Computed values

crystal & symmetry & case & functional & remark & result \\
\hline
Ca2AuN & Fm-3m & - & DFT (PBE) & without LO-TO splitting & ω$_{max}$(Γ) 214 cm^-1 \\
HfSi$_{3}$C$_{2}$Ge$_{2}$ & #156 & at p = 16 GPa & DFT-LDA & - & density of states within about 0.2 eV of the Fermi energy 0.253 states/eV per atom \\
Ga2AlAs2Sb & P3m1 & - & mBJ & - & computed E$_{gap}$ 0.6 eV \\
GeSi$_{2}$O$_{6}$ & #5 & -1% (001) biaxial strain & PET-OMat-S (machine-learned potential) & - & volume per atom 13 Å³/atom \\
Mo$_{3}$TaS$_{5}$Se$_{3}$ & #6 & -1.5% [001] uniaxial strain & r2SCAN meta-GGA & - & density of states within about 0.4 eV of the Fermi energy 0.214 states/eV per atom \\
2H-PbI2 & P-3m1 & -2.25% biaxial strain in the (0001) plane & PBE+D3(BJ) & - & perpendicular strain ε$_{⊥}$ along the (0001) normal 2.201 % \\
Nb$_{3}$TaSe$_{8}$ & #10 & +1% (100) biaxial strain & r2SCAN meta-GGA & - & density of states within about 0.4 eV of the Fermi energy 0.622 states/eV per atom; E$_{strain}$ 2.018 meV per atom; avg. in-plane stress (+ = tension) 1.467 GPa \\
MoWN$_{2}$ & #156 & - & PET-OMAD-S (machine-learned potential) & without LO-TO splitting & ω$_{max}$(Γ) 633 cm^-1 \\